A substitutional In impurity at the Hf site in monoclinic HfO2 (charge 0, spin 1/2, about C1 symmetry, nucleus: O with 3 Hf at 2.09 to 2.15 Å and 1 O at 2.33 Å, 2.33 Å from the atom with the most spin) was studied in HSE06 (remark: a lower, rearranged state exists), where its principal ¹⁷O hyperfine value (smallest in size) equals 2.10 MHz, its principal ¹⁷O hyperfine value (middle in size) equals 2.98 MHz, its principal ¹⁷O hyperfine value (largest in size) equals -143 MHz and its core-polarization part of the isotropic ¹⁷O hyperfine coupling equals 41.5 MHz.

Within HSE06, interstitial O next to interstitial O in bixbyite In2O3 (Ia-3) (charge +1, spin 1/2, about C1 symmetry, nucleus: O with 1 O at 1.33 Å and 2 In at 2.20 to 2.31 Å, part of the defect and with the most spin) is found to have a principal ¹⁷O hyperfine value (smallest in size) of 49.0 MHz, a principal ¹⁷O hyperfine value (middle in size) of 51.6 MHz, a principal ¹⁷O hyperfine value (largest in size) of -251 MHz and a core-polarization part of the isotropic ¹⁷O hyperfine coupling of 84.0 MHz.

Within HSE06, interstitial N in wurtzite ZnO (P63mc) (charge +1, spin 1, about Cs symmetry, nucleus: O with 4 Zn at 1.93 to 1.98 Å, 2.95 Å from the atom with the most spin, mean of 2 alike) is found to have a principal ¹⁷O hyperfine value (smallest in size) of -3.13 MHz, a principal ¹⁷O hyperfine value (middle in size) of -3.34 MHz, a principal ¹⁷O hyperfine value (largest in size) of -10.1 MHz and a core-polarization part of the isotropic ¹⁷O hyperfine coupling of 1.76 MHz.

Within HSE06, Si on Ga's site next to a vacancy of Ga in InGaZnO4 (P2/m) (Ga and Zn ordered in rows, charge -1, spin 1/2, about C1 symmetry, nucleus: O with 2 Ga at 1.89 to 2.20 Å and 2 Zn at 1.98 to 1.99 Å, 2.55 Å from the atom with the most spin) (remark: this charge is never the stable one) is found to have a principal ¹⁷O hyperfine value (smallest in size) of -9.90 MHz, a principal ¹⁷O hyperfine value (middle in size) of -10.0 MHz, a principal ¹⁷O hyperfine value (largest in size) of -56.2 MHz and a core-polarization part of the isotropic ¹⁷O hyperfine coupling of 12.7 MHz.

Within HSE06, a substitutional N impurity at the O site in HfSiO4 (I4_1/amd, no. 141) (charge +3, spin 1, about C1 symmetry, nucleus: O with 1 Si at 1.63 Å and 2 Hf at 2.10 to 2.26 Å, 2.88 Å from the atom with the most spin) (remark: this charge is never the stable one; a lower, rearranged state exists) is found to have a principal ¹⁷O hyperfine value (smallest in size) of -0.60 MHz, a principal ¹⁷O hyperfine value (middle in size) of -0.74 MHz, a principal ¹⁷O hyperfine value (largest in size) of -3.94 MHz and a core-polarization part of the isotropic ¹⁷O hyperfine coupling of 0.64 MHz.

A substitutional Ag impurity at the Si site in α-quartz SiO2 (charge -2, spin 1/2, about C2 symmetry, nucleus: O with 2 Si at 1.59 to 1.64 Å, 4.67 Å from the atom with the most spin, mean of 2 alike) was studied in HSE06, where its principal ¹⁷O hyperfine value (smallest in size) equals -2.72 MHz, its principal ¹⁷O hyperfine value (middle in size) equals -2.80 MHz, its principal ¹⁷O hyperfine value (largest in size) equals -4.39 MHz and its core-polarization part of the isotropic ¹⁷O hyperfine coupling equals 0.32 MHz.

Within HSE06, an O-site vacancy in A-type La2O3 (charge -1, spin 1/2, on the O site with 6 La at a mean 2.73 Å, about C3v symmetry, nucleus: O with 4 La at 2.31 to 2.40 Å, 2.37 Å from the atom with the most spin, mean of 3 alike) (remark: this charge is never the stable one; the defect's images may have set the spin's place) is found to have a principal ¹⁷O hyperfine value (smallest in size) of 1.92 MHz, a principal ¹⁷O hyperfine value (middle in size) of 1.99 MHz, a principal ¹⁷O hyperfine value (largest in size) of -7.40 MHz and a core-polarization part of the isotropic ¹⁷O hyperfine coupling of 2.01 MHz.

A H–vacancy defect pair (H_{i}–V_{Sr}) in tetragonal SrTiO3 (charge 0, spin 1/2, about C1 symmetry, nucleus: O with 2 Ti at 1.88 to 1.98 Å and 3 Sr at 2.70 to 2.78 Å, 2.76 Å from the atom with the most spin) was studied in HSE06 (remark: this charge is never the stable one; some of the distortion may be the host's own), where its principal ¹⁷O hyperfine value (smallest in size) equals 0.08 MHz, its principal ¹⁷O hyperfine value (middle in size) equals 0.24 MHz, its principal ¹⁷O hyperfine value (largest in size) equals -20.3 MHz and its core-polarization part of the isotropic ¹⁷O hyperfine coupling equals 5.80 MHz.